MnGaO3 in Ibca; DFT-HSE06; computed E_gap: 3.3 eV
Be2Cl3F in I41/acd; DFT-PBEsol; computed E_gap: 6.4 eV
TlSc5O8 in C2/m; DFT-HSE06; computed E_gap: 3.3 eV
Mn2Ge3O8 in P4332; DFT-HSE06; computed E_gap: 3.8 eV
LiAl3SiB2O10 in P21; DFT-HSE06; computed E_gap: 8.6 eV
Cs2SnTeS4 in I4/mcm; DFT-HSE06; computed E_gap: 2.3 eV
ScInI6 in Pnnm; DFT-HSE06; computed E_gap: 2.3 eV
KCu3Zr2O6 in C2/m; DFT-HSE06; computed E_gap: 3.5 eV